Relaxed structures from a DFT study of these cases:
- tetrakis(ethylmethylamido)hafnium adsorbed on amorphous SiO2 with 4.1 F per nm²
- the reaction F* + Hf(NEtMe)4 → NEtMe* + HfF(NEtMe)3 (Hf(NEtMe)4 = tetrakis(ethylmethylamido)hafnium) on amorphous SiO2 with 4.1 F per nm²
- the reaction Hf(NEtMe)4 → Hf(NEtMe)3* + NEtMe* (opening one of the surface's Si-O bonds; Hf(NEtMe)4 = tetrakis(ethylmethylamido)hafnium) on amorphous SiO2 with 4.1 F per nm²

They can include metastable forms and reference structures, such as a clean host or a free molecule. Learned potentials proposed many of the starting structures, and made any amorphous part.

A slab (C12F6H38HfN4O54Si29), relaxed in r2SCAN+rVV10 with the first 34 atoms held:
144
Lattice="12.0481 0 0 -0.1842 12.0409 0 0 0 32.5" pbc="T T F"
H 6.495 8.504 6
H 1.397 2.37 6.221
H 5.891 4.253 6.189
H 11.44 11.547 6.236
O 0.269 11.59 6.618
O 0.771 2.226 6.933
O 8.161 3.645 7.092
H 10.634 4.226 7.212
Si 6.606 3.958 7.436
Si 6.571 8.685 7.449
Si 0.771 0.764 7.654
O 7.192 10.182 7.744
H 2.94 4.14 7.884
Si 9.444 3.98 8.027
O 5.941 2.668 8.148
O 7.549 7.546 8.092
O 5.076 8.57 8.086
O 2.237 0.405 8.21
O 6.488 5.182 8.481
O 9.145 0.083 8.704
O 11.695 0.874 8.784
O 9.067 5.368 8.81
O 3.884 10.753 8.875
O 9.703 2.679 8.951
Si 7.654 6.183 8.968
Si 7.948 10.878 9
Si 3.326 0.06 9.346
Si 10.2 1.178 9.301
Si 4.285 9.267 9.312
O 8.806 9.659 9.647
O 2.968 8.441 9.835
O 6.863 11.426 10.101
O 5.329 9.28 10.562
O 2.308 11.819 10.685
Si 2.994 4.29 9.335
O 2.926 5.879 9.52
O 4.464 1.172 9.66
Si 5.353 2.524 9.661
O 4.381 3.765 9.979
O 1.808 3.522 10.134
O 7.322 6.416 10.537
Si 2.816 7.037 10.611
O 6.525 2.632 10.788
O 10.37 1.083 10.897
Si 9.213 9.48 11.22
O 1.388 6.853 11.366
O 11.726 3.307 11.548
O 4.114 7.039 11.598
O 10.703 9.964 11.558
O 9.056 3.166 11.704
Si 1.296 3.299 11.657
O 9.007 7.962 11.706
Si 7.123 11.498 11.707
Si 10.467 2.363 11.897
Si 4.964 8.403 11.907
Si 7.62 2.46 11.966
Si 7.657 7.103 11.954
O 7.952 0.883 12.058
O 8.19 10.372 12.091
Si 2.02 0.25 12.156
O 1.867 1.878 12.223
O 6.404 7.993 12.486
O 0.437 11.59 12.509
O 1.752 4.573 12.595
O 5.884 11.345 12.743
Si 1.126 6.089 12.784
O 4.008 9.281 12.848
Si 11.399 10.481 12.93
O 7.942 6.083 13.173
O 2.902 11.715 13.232
O 11.645 5.865 13.272
O 10.783 1.76 13.353
O 7.146 2.861 13.469
O -0.015 9.171 13.632
O 1.761 7.127 13.863
Si 3.41 10.33 13.918
O 10.329 11.228 13.914
F 9.859 4.147 14.063
Si 10.277 0.699 14.441
Si 5.935 11.412 14.381
Si 10.847 5.3 14.568
Si 1.109 8.463 14.578
Si 8.208 6.476 14.721
O 8.768 1.097 14.834
Si 7.401 1.957 14.798
H 1.431 2.755 14.784
O 2.273 9.582 14.76
O 6.198 0.886 14.91
F 7.184 10.613 14.899
O 4.594 10.737 14.941
F 7.713 7.933 15.028
O 9.771 6.412 15.08
H 1.653 5.218 15.235
F 7.376 5.519 15.644
F 11.151 0.874 15.743
C 1.681 3.137 15.776
N 11.771 4.682 15.817
H 2.767 3.112 15.887
C 1.165 4.558 15.95
O 0.545 8.036 15.997
F 7.359 2.884 16.058
H 3.183 6.581 16.137
H 1.252 2.46 16.512
H 1.088 11.511 16.459
H 4.928 4.906 16.57
H 4.636 7.384 16.711
H 9.954 4.29 16.825
H 2.719 0.398 16.894
C 11.025 4.109 16.938
H 1.447 4.933 16.947
H 11.169 3.029 17.012
C 3.818 6.711 17.019
C 1.692 11.871 17.295
C 4.411 5.362 17.416
H 2.869 10.096 17.524
H 3.629 4.681 17.758
H 10.474 8.029 17.768
H 1.26 0.514 17.881
H 11.35 4.581 17.871
Hf 1.109 7.974 17.909
N 3.034 7.353 18.069
C 2.193 10.706 18.138
H 5.141 5.469 18.22
H 9.86 6.48 18.339
C 10.455 7.355 18.636
N 1.142 9.842 18.671
H 4.738 8.299 18.887
N 11.804 6.983 19.043
H 2.805 11.092 18.97
C 3.844 7.745 19.21
H 11.738 11.291 19.233
H 9.915 7.873 19.44
C 0.301 10.484 19.657
H 1.7 5.238 19.819
H 4.179 6.887 19.805
H 3.271 8.4 19.874
H 11.224 5.197 19.982
H 11.67 9.753 20.1
C 11.805 6.11 20.196
H 0.902 10.92 20.469
C 1.16 5.735 20.629
H 1.73 6.623 20.912
H 11.28 6.604 21.03
H 1.132 5.064 21.489

A slab (C3F5H14NO54Si29), relaxed in r2SCAN+rVV10 with the first 34 atoms held:
106
Lattice="12.0481 0 0 -0.1842 12.0409 0 0 0 32.5" pbc="T T F"
H 6.495 8.504 6
H 1.397 2.37 6.221
H 5.891 4.253 6.189
H 11.44 11.547 6.236
O 0.269 11.59 6.618
O 0.771 2.226 6.933
O 8.161 3.645 7.092
H 10.634 4.226 7.212
Si 6.606 3.958 7.436
Si 6.571 8.685 7.449
Si 0.771 0.764 7.654
O 7.192 10.182 7.744
H 2.94 4.14 7.884
Si 9.444 3.98 8.027
O 5.941 2.668 8.148
O 7.549 7.546 8.092
O 5.076 8.57 8.086
O 2.237 0.405 8.21
O 6.488 5.182 8.481
O 9.145 0.083 8.704
O 11.695 0.874 8.784
O 9.067 5.368 8.81
O 3.884 10.753 8.875
O 9.703 2.679 8.951
Si 7.654 6.183 8.968
Si 7.948 10.878 9
Si 3.326 0.06 9.346
Si 10.2 1.178 9.301
Si 4.285 9.267 9.312
O 8.806 9.659 9.647
O 2.968 8.441 9.835
O 6.863 11.426 10.101
O 5.329 9.28 10.562
O 2.308 11.819 10.685
Si 3.011 4.301 9.331
O 3.01 5.895 9.471
O 4.471 1.164 9.66
Si 5.358 2.516 9.661
O 4.38 3.747 9.988
O 1.801 3.596 10.151
O 7.319 6.453 10.523
Si 2.846 7.025 10.584
O 6.537 2.623 10.784
O 10.35 1.1 10.901
Si 9.188 9.483 11.219
O 1.409 6.789 11.299
O 10.668 10.033 11.476
O 11.745 3.278 11.575
O 4.131 7.038 11.588
Si 1.317 3.321 11.675
O 9.017 7.969 11.734
Si 7.106 11.496 11.708
O 9.05 3.185 11.755
Si 10.46 2.367 11.91
Si 4.978 8.397 11.922
Si 7.616 2.446 11.976
Si 7.679 7.082 11.961
Si 2.004 0.296 12.132
O 7.963 0.871 12.052
O 8.153 10.352 12.099
O 1.979 1.929 12.216
O 0.309 11.845 12.34
O 6.414 7.951 12.518
O 1.727 4.578 12.644
O 5.854 11.363 12.732
Si 1.177 6.116 12.767
Si 11.425 10.614 12.776
O 4.01 9.264 12.88
O 8.013 5.938 13.042
O 0.281 9.379 13.284
O 2.74 11.614 13.255
O 10.708 1.816 13.399
O 11.713 6.089 13.364
O 7.104 2.807 13.475
O 1.924 7.194 13.742
O 10.366 11.235 13.858
Si 3.356 10.283 13.959
Si 1.13 8.498 14.349
Si 10.259 0.683 14.445
Si 5.896 11.386 14.374
Si 8.581 5.687 14.521
H 11.739 3.689 14.649
F 9.184 4.225 14.573
Si 7.382 1.917 14.814
O 6.189 0.841 14.939
O 8.741 1.037 14.851
Si 11.375 6.46 14.949
O 2.272 9.507 14.884
F 7.115 10.519 14.859
O 4.539 10.757 14.941
O 9.757 6.69 14.95
O 0.03 7.888 15.368
F 7.404 5.777 15.548
F 11.144 0.824 15.739
C -0.054 3.866 15.691
H 0.932 3.427 15.87
N -0.051 5.291 15.98
F 7.318 2.864 16.058
H 11.266 3.333 16.311
H 2.378 6.323 16.828
H 2.308 4.606 17.234
C 0.394 5.63 17.335
C 1.908 5.589 17.485
H 0.031 6.627 17.591
H 11.97 4.934 18.039
H 2.198 5.812 18.513

A molecule (C9FH24HfN3), relaxed in r2SCAN+rVV10:
38
C9FH24HfN3
F 0.176 0.667 -2.484
Hf -0.019 -0.034 -0.687
C 2.931 1.958 1.628
C 2.021 0.732 1.634
N 1.71 0.207 0.318
C 2.862 -0.293 -0.415
H 3.068 2.332 2.644
H 2.5 2.758 1.023
H 3.918 1.726 1.227
H 2.492 -0.056 2.243
H 1.076 0.984 2.124
H 3.573 0.494 -0.691
H 2.542 -0.77 -1.351
H 3.404 -1.056 0.162
C -0.741 3.012 -0.35
C -1.724 2.234 0.508
N -1.493 0.802 0.44
C -2.462 0.07 1.232
H -0.849 2.763 -1.409
H 0.293 2.803 -0.052
H -0.897 4.085 -0.245
H -1.648 2.571 1.554
H -2.753 2.467 0.189
H -2.277 -1.004 1.169
H -3.491 0.26 0.891
H -2.415 0.359 2.292
C -2.186 -1.648 -2.237
C -1.389 -2.665 -1.435
N -0.33 -2.043 -0.66
C 0.431 -3.026 0.085
H -1.556 -1.134 -2.968
H -2.644 -0.898 -1.583
H -2.994 -2.134 -2.784
H -0.966 -3.419 -2.119
H -2.068 -3.213 -0.761
H 0.897 -3.768 -0.581
H -0.21 -3.581 0.786
H 1.219 -2.543 0.663

A slab (C12F6H38HfN4O54Si29), relaxed in r2SCAN+rVV10 with the first 34 atoms held:
144
Lattice="12.0481 0 0 -0.1842 12.0409 0 0 0 32.5" pbc="T T F"
H 6.495 8.504 6
H 1.397 2.37 6.221
H 5.891 4.253 6.189
H 11.44 11.547 6.236
O 0.269 11.59 6.618
O 0.771 2.226 6.933
O 8.161 3.645 7.092
H 10.634 4.226 7.212
Si 6.606 3.958 7.436
Si 6.571 8.685 7.449
Si 0.771 0.764 7.654
O 7.192 10.182 7.744
H 2.94 4.14 7.884
Si 9.444 3.98 8.027
O 5.941 2.668 8.148
O 7.549 7.546 8.092
O 5.076 8.57 8.086
O 2.237 0.405 8.21
O 6.488 5.182 8.481
O 9.145 0.083 8.704
O 11.695 0.874 8.784
O 9.067 5.368 8.81
O 3.884 10.753 8.875
O 9.703 2.679 8.951
Si 7.654 6.183 8.968
Si 7.948 10.878 9
Si 3.326 0.06 9.346
Si 10.2 1.178 9.301
Si 4.285 9.267 9.312
O 8.806 9.659 9.647
O 2.968 8.441 9.835
O 6.863 11.426 10.101
O 5.329 9.28 10.562
O 2.308 11.819 10.685
Si 3.012 4.296 9.328
O 3.012 5.891 9.467
O 4.471 1.163 9.659
Si 5.358 2.516 9.661
O 4.38 3.746 9.99
O 1.799 3.587 10.138
O 7.314 6.452 10.524
Si 2.848 7.024 10.575
O 6.537 2.625 10.782
O 10.344 1.094 10.902
Si 9.183 9.478 11.222
O 1.4 6.801 11.274
O 10.662 10.024 11.49
O 11.738 3.274 11.551
O 4.126 7.038 11.586
O 9.05 3.181 11.746
Si 1.307 3.315 11.661
O 9.005 7.963 11.743
Si 7.102 11.493 11.708
Si 10.46 2.364 11.912
Si 4.967 8.401 11.924
Si 7.615 2.447 11.974
Si 7.661 7.082 11.964
Si 2.002 0.294 12.132
O 7.949 0.87 12.059
O 8.15 10.351 12.099
O 1.971 1.927 12.208
O 0.312 11.83 12.342
O 6.404 7.958 12.519
O 1.71 4.585 12.614
Si 1.178 6.122 12.735
O 5.847 11.343 12.725
Si 11.412 10.616 12.791
O 3.989 9.268 12.871
O 7.969 5.932 13.052
O 11.712 6.103 13.339
O 0.241 9.367 13.318
O 2.739 11.618 13.257
O 10.719 1.829 13.403
O 7.116 2.825 13.472
O 1.918 7.195 13.719
H 3.91 5.395 13.809
O 10.362 11.253 13.867
Si 3.351 10.286 13.961
H 5.591 5.031 14.181
Si 1.132 8.491 14.349
Si 5.893 11.38 14.367
Si 10.261 0.704 14.457
F 9.28 4.225 14.494
Si 8.588 5.644 14.5
H 4.329 3.883 14.633
C 4.566 4.949 14.569
O 8.736 1.047 14.845
Si 7.376 1.92 14.806
O 6.182 0.844 14.903
Si 11.309 6.499 14.879
O 9.715 6.72 14.912
O 2.26 9.51 14.884
F 7.112 10.519 14.862
O 4.539 10.748 14.941
H 1.096 2.447 14.97
H 5.683 7.134 15.173
H 3.977 7.54 15.2
H 2.169 3.808 15.268
H 3.334 1.524 15.395
O 0.053 7.829 15.371
F 7.489 5.644 15.607
C 1.719 2.922 15.73
F 11.133 0.845 15.756
F 11.688 5.304 15.824
C 4.761 7.008 15.762
N 4.431 5.598 15.859
F 7.308 2.864 16.051
C 2.773 1.954 16.244
H 1.064 3.256 16.535
H 2.262 1.103 16.726
H 5.149 8.74 16.989
C 4.962 7.672 17.113
H 5.011 0.915 17.157
N 3.693 2.572 17.184
H 1.953 7.126 17.327
Hf 3.805 4.589 17.547
H 5.808 7.229 17.641
H 6.726 4.585 17.726
H 4.08 7.571 17.753
C 4.488 1.569 17.869
H 0.413 6.543 17.932
C 1.482 6.625 18.182
N 2.055 5.299 18.317
H 3.862 0.919 18.501
H 5.235 2.039 18.509
H 0.225 4.327 18.755
C 6.55 4.673 18.8
C 1.249 4.422 19.149
N 5.129 4.775 19.074
H 1.684 3.418 19.177
H 7.091 5.565 19.153
H 7.017 3.798 19.275
H 1.193 8.489 19.252
C 1.636 7.505 19.421
H 2.691 7.64 19.669
H 1.172 4.769 20.188
H 1.142 7.062 20.287
C 4.831 5.031 20.473
H 3.782 5.333 20.551
H 5.431 5.885 20.829
H 4.453 2.988 21.076
H 6.116 3.511 21.363
C 5.073 3.832 21.386
H 4.826 4.078 22.421
